## Bi2YLa (space group R-3m, No. 166)
r2SCAN results
lowest optical phonon frequency at Γ (imaginary shown as negative): 82.50 cm-1

## TiZr2S2Se4 (space group C2/m)
rVV10 results
lowest optical phonon frequency at Γ (imaginary shown as negative): -77.47 cm-1